According to HSE06 on r2SCAN geometries, Ge interstitial in a-SiBCN with 8% H (charge +4, Fermi level at the gap centre, ⟨lowest-energy site⟩ averaged over the simulation cells) (remark: not checked against measurements; the glass is a bond-switching model; the guest binds to a flaw of the glass in some cells; charge or spin leaves the guest in some cells; the glass settled further in some cells; this method may prefer other sites) has a solution energy referenced to the isolated Ge atom of 0.89 eV.